rMS-RPBEl gives Au5In [P4/mmm, no. 123] a DOS within ~0.2 eV of EF of 0.323 states/eV per atom and a total energy with respect to the R32 structure of 29.62 meV/atom.
HSE predicts that BaLaNiRuO6 [I-4, no. 82] (remark: doubtful: the run may have ended in a false, metastable or unconverged electronic or spin state) has a highest spin moment of any atom of 1.711 μ_B.
DD-r2SCANH predicts that Sc2S3 [Fddd, no. 70] (pressurized to 1 GPa) has a computed Eg^dir of 2.213 eV. In the lab, Sc2S3 (Fddd) at ambient pressure shows a band gap of 2.78 eV.
r²SCAN gives In2S [P63/mmc] a computed band gap Eg of 0.00 eV.
r²SCAN gives BeCu2ZrS4 [Fmm2] a volume per atom of 18.4 Å³ per atom.
DFT-LDA gives Sn4TiS4Se6 [P3m1, no. 156] (remark: doubtful: the gap is so narrow that the bands may be inverted) a me* of 0.73 mₑ.
GGA-PBEsol predicts that ScFeO3 [R-3c, no. 167] has a computed band gap Eg of 0.00 eV.
PBEsol+DMFT predicts that Mo2VCr2N5 [R3m] has a largest long-lived d-shell local moment in the paramagnetic state of 2.607 μ_B and a largest equal-time local magnetic moment of any d shell of 2.888 μ_B.
EAM (force field) gives Ag3Al5 [Cm, no. 8] a lowest zone-center optical phonon frequency (negative if imaginary) of 60.51 cm^-1.
LC-ωPBE predicts that alpha-CF4 [C2/c, no. 15] has a computed band gap Eg of 17.67 eV.
GGA-PBEsol gives Pb2MnReO6 [Fm-3m] (remark: doubtful) a formation enthalpy of -1.40 eV per atom.
HSE gives LaTaN2O [P3_221, no. 154] a ρ_calc of 9.178 g/cc, an average nearest-neighbor distance ⟨dNN⟩ of 2.092 angstrom, a cell length a of 5.726 angstrom, a unit cell dimension c of 6.957 angstrom and a minimum Ta–neighbor distance d_min of 1.956 angstrom.